Within RPBE//rev-vdW-DF2, the dissociation of adsorbed Mo((CH3)3CN)2Cl2 into Mo((CH3)3CN)Cl2* plus (CH3)3CN* on molybdenum ((110) facet) preloaded with 6.8 Cl per square nanometre (A = 1.75 nm²) (remark: a ligand has nearly left the adsorbed molecule; the reactant is unbound in this method, so this means little) is found to have a reaction barrier measured from the adsorbed reactant of 1.01 eV. the reaction CH3CH(CH3)OH* → CH3CH(CH3)O* + H* on Rh(111) precovered with 3.0 PF3 per nm² (1.01 nm² cell) was studied in r²SCAN+rVV10//rev-vdW-DF2 (remark: the same calculation in rev-vdW-DF2 missed its lab check on clean surfaces' barriers; the slab's lower magnetic state isn't used), where its reaction barrier measured from the adsorbed reactant equals 0.92 eV and its transition-state destabilization relative to the clean surface, both energies referenced to the gas (positive = less stable) equals -0.07 eV. Within RPBE//rev-vdW-DF2, the reaction Ru(Me-amd)2(CO)2* → Ru(CH3NC(CH3)NCH2)(Me-amd)(CO)2* + H* on Ru(0001) precovered with 5.7 CO per nm² (1.59 nm² cell, Me-amd: N,N'-dimethylacetamidinate) (remark: the reactant is unbound in this method, so this means little) is found to have a reaction barrier measured from the adsorbed reactant of 0.62 eV. the H-transfer step from adsorbed CH2CHCH to the Ir(100) surface, CH2CHCH* → CHCHCH* + H* was studied in rev-vdW-DF2 (remark: this method missed its lab check), where its reaction barrier measured from the adsorbed reactant equals 0.08 eV.